Simulation summary

With HSE06, we obtain for PrErCu2O2S2 in P4mm, tetragonal (remark: 4f levels left out) a calculated least direct gap of 2.61 eV.

With HSE06, we obtain for CsMoCl6 in R3m a calculated least direct gap of 1.50 eV.

With HSE06, we obtain for Rb6OsF12 in R-3, rhombohedral a calculated least direct gap of 0.12 eV.

Calculations on PbCd2F8 in I-42m with HSE06 yield a calculated least direct gap of 4.02 eV, a calculated band gap with spin-orbit coupling of 3.54 eV and a calculated least direct gap with spin-orbit coupling of 4.04 eV.

With HSE06, we obtain for GdInTe2 in R-3m, rhombohedral a calculated least direct gap of 0.21 eV.

With r2SCAN+U, we obtain for NbVMoO6 in C2/c, monoclinic a calculated least direct gap of 0.37 eV.

Calculations on C9H3N3 in C2/c, monoclinic with r2SCAN+rVV10 yield a calculated least direct gap of 3.27 eV.

With HSE06, we obtain for TeSe2 in P21, monoclinic a calculated least direct gap of 1.66 eV, a calculated band gap with spin-orbit coupling of 1.26 eV and a calculated least direct gap with spin-orbit coupling of 1.56 eV.

With HSE06, we obtain for Cs2Li2BaBr6 in C2/m, monoclinic a calculated least direct gap of 5.50 eV and a calculated band gap with spin-orbit coupling of 5.45 eV.

Calculations on La3AuSnSe7 in P63 with HSE06 yield a calculated least direct gap of 2.18 eV, a calculated band gap with spin-orbit coupling of 2.08 eV and a calculated least direct gap with spin-orbit coupling of 2.11 eV.

With HSE06, we obtain for C12H11NO3 in P-1 a calculated least direct gap of 3.66 eV and a calculated band gap with spin-orbit coupling of 3.66 eV.

Calculations on Lu5Os2O12 in C2/m with HSE06 yield a calculated least direct gap of 1.47 eV.

With HSE06, we obtain for RbTbSe2 in R-3m, rhombohedral (remark: 4f levels left out) a calculated least direct gap of 3.50 eV.

With HSE06, we obtain for Rb2PtSb2 in Cmcm, orthorhombic a calculated least direct gap of 1.23 eV, a calculated band gap with spin-orbit coupling of 1.12 eV and a calculated least direct gap with spin-orbit coupling of 1.15 eV.

With r²SCAN, we obtain for CsK2AlO3 in C2/m, monoclinic a calculated least direct gap of 3.63 eV.

With HSE06, we obtain for Ba3ZrIr2O9 in P63/mmc a calculated least direct gap of 1.43 eV, a calculated band gap with spin-orbit coupling of 1.18 eV and a calculated least direct gap with spin-orbit coupling of 1.50 eV.

Calculations on La2MoO5 in P4/m, tetragonal with HSE06 yield a calculated least direct gap of 1.37 eV.

Calculations on Rb2SnBr2F4 in I4/mmm, tetragonal with HSE06 yield a calculated least direct gap of 4.93 eV, a calculated band gap with spin-orbit coupling of 4.79 eV and a calculated least direct gap with spin-orbit coupling of 4.79 eV.

Calculations on SrZnCoF6 in P-31c with HSE06 yield a calculated least direct gap of 5.07 eV.

Calculations on Sr2ZnBi2 in Cmc21, orthorhombic with HSE06 yield a calculated least direct gap of 0.44 eV and a calculated band gap with spin-orbit coupling of 0.00 eV.

With HSE06, we obtain for Na6OSe2 in P-3m1, trigonal a calculated least direct gap of 2.54 eV and a calculated band gap with spin-orbit coupling of 2.45 eV.

With HSE06, we obtain for CrAsO4 in Imma a calculated least direct gap of 4.49 eV.

Calculations on RbMnHP3O10 in C2 with HSE06 yield a calculated least direct gap of 2.87 eV.

With r2SCAN+rVV10, we obtain for CeBiCl6 in C2/m a calculated least direct gap of 1.05 eV and a calculated band gap with spin-orbit coupling of 0.87 eV.